[RPBE] diffusion of the pair of substitutional Cl and a vacancy on Ti sites along the (011) twin boundary in C54 TiSi2, with a the shortest axis and c the longest (remark: not checked against measurements; the defect's lowest form includes an antisite, and might come apart): segregation energy from the same defect in bulk TiSi2 (negative if bound) = -0.79 eV
[RPBE] diffusion of the interstitial O along the coincidence interface of C54 TiSi2(001) with N-terminated TiN(111), matched at 7:19 surface cells, rotated by 4.2°, TiN strained by -3.1% and -3.6%, with a the shortest axis and c the longest (remark: the same calculation in r2SCAN missed its lab check; an idealized interface; some host atoms leave their sites in the lowest form): segregation energy from the same defect in bulk TiSi2 (negative if bound) = -2.40 eV